First-principles data

Calculations on Ni3Se5O (R3) with r2SCAN+rVV10 (remark: doubtful: the cell and its end members may not have kept one structure) yield a mixing energy relative to NiO₂ and NiSe₂ in the P-3m1 structure of 85.22 meV per atom.